{"formula": "Cm2BrCl5", "sg": "Pm", "xc": "r²SCAN+rVV10", "mean Bader basin volume (Cm) [Å³]": 18.2, "mean Bader basin volume (Br) [Å³]": 31.0, "mean Bader basin volume (Cl) [Å³]": 25.9}